According to r2SCAN+rVV10, one adsorbed Mg atom at an A-type step (square, {100}-like step face) on Mg(0001) (remark: this method missed its lab check on metal adatoms) has a step-foot adsorption energy, E_ads = E(slab+atom) − E(slab) − E(atom) of -1.597 eV. According to PBEsol, a single Sn adatom at a close-packed step of Rh(100) (remark: the same calculation in r2SCAN+rVV10 missed its lab check on metal adatoms) has a step-foot adsorption energy, E_ads = E(slab+atom) − E(slab) − E(atom) of -6.075 eV. At the PBEsol level, a single In adatom at a close-packed step of Au(100) (remark: the same calculation in r2SCAN+rVV10 missed its lab check on metal adatoms) shows a step-foot adsorption energy, E_ads = E(slab+atom) − E(slab) − E(atom) of -3.648 eV. At the RPBE level, a single In adatom at a B step (with a triangular microfacet) of Ru(0001) (remark: the same calculation in r2SCAN+rVV10 missed its lab check on metal adatoms) shows a step-foot adsorption energy, E_ads = E(slab+atom) − E(slab) − E(atom) of -3.149 eV. According to PBEsol, a single Pt adatom at a densely packed step edge of Ir(100) (remark: the same calculation in r2SCAN+rVV10 missed its lab check on metal adatoms) has a step-foot adsorption energy, E_ads = E(slab+atom) − E(slab) − E(atom) of -6.739 eV. At the r2SCAN+rVV10 level, the isolated Fe adatom on Pt(111) at an A step (square microfacet) (remark: this method missed its lab check on metal adatoms; the slab's magnetism may be an artefact) shows a step-foot adsorption energy, E_ads = E(slab+atom) − E(slab) − E(atom) of -5.618 eV. According to RPBE, one adsorbed aluminum atom at a step with a triangular microfacet (B type) on the (111) surface of silver (remark: the same calculation in r2SCAN+rVV10 missed its lab check on metal adatoms; the adatom is metastable, as it's lower once it enters or rearranges the surface) has a step-foot adsorption energy, E_ads = E(slab+atom) − E(slab) − E(atom) of -2.908 eV.